According to r2SCAN, LiRu3Ta2 in No. 123 has a shortest Ta–Ru distance of 2.62 angstrom and a shortest Li–Ru distance of 2.63 angstrom. At the r2SCAN+rVV10 level, Sb3Te in No. 166 shows a d_NN(Sb–Sb) of 3.06 angstrom and a shortest Sb–Te distance of 3.15 angstrom. At the r2SCAN level, SrNiGe2 in Cmcm shows a shortest Ni–Ge distance of 2.38 angstrom and a shortest Sr–Ge distance of 3.22 angstrom. At the r2SCAN level, AgGa3Y2 in No. 69 shows a d_NN(Ga–Ga) of 2.50 angstrom, a shortest Ag–Ga distance of 2.57 angstrom, a shortest Y–Ag distance of 3.14 angstrom and a shortest Y–Ga distance of 3.14 angstrom. According to r2SCAN+rVV10, Ag5Cl12Na in No. 2 has a shortest Ag–Cl distance of 2.36 angstrom and a shortest Na–Cl distance of 2.67 angstrom. At the r2SCAN level, HgP14Pb in No. 62 shows a d_NN(P–P) of 2.19 angstrom, a shortest Hg–P distance of 2.53 angstrom and a shortest Pb–P distance of 2.78 angstrom. According to r2SCAN+rVV10, C6H12N2O4 in P21 has a shortest H–O distance of 1.00 angstrom, a shortest H–N distance of 1.02 angstrom, a shortest C–H distance of 1.09 angstrom and a shortest C–O distance of 1.24 angstrom. At the r2SCAN level, CaGaPdZn2 in No. 44 shows a shortest Zn–Ga distance of 2.48 angstrom, a shortest Pd–Ga distance of 2.50 angstrom, a d_NN(Zn–Zn) of 2.51 angstrom and a shortest Ca–Ga distance of 3.27 angstrom. At the r2SCAN level, CrPS in No. 198 shows a shortest P–S distance of 2.15 angstrom and a shortest Cr–P distance of 2.44 angstrom. According to r2SCAN, K2O4Pu in No. 139 has a shortest Pu–O distance of 1.88 angstrom and a shortest K–O distance of 2.71 angstrom. At the r2SCAN+U level, O12Pu3Sr5 in No. 38 shows a shortest Pu–O distance of 2.02 angstrom and a shortest Sr–O distance of 2.40 angstrom. At the r2SCAN level, BaNiN in P42/mmc shows a shortest Ni–N distance of 1.81 angstrom and a shortest Ba–N distance of 2.79 angstrom. At the r2SCAN level, Au5GaMn in No. 63 shows a shortest Au–Ga distance of 2.45 angstrom and a shortest Mn–Au distance of 2.75 angstrom. At the r2SCAN level, Hg4Na6Rb in No. 187 shows a shortest Na–Hg distance of 3.05 angstrom, a d_NN(Hg–Hg) of 3.17 angstrom and a shortest Rb–Na distance of 3.99 angstrom. According to r2SCAN+U, Ba2CoO4 in No. 63 has a shortest Co–O distance of 1.78 angstrom and a shortest Ba–O distance of 2.56 angstrom. According to r2SCAN, MgZn3 in No. 194 has a d_NN(Zn–Zn) of 2.70 angstrom and a shortest Mg–Zn distance of 2.78 angstrom.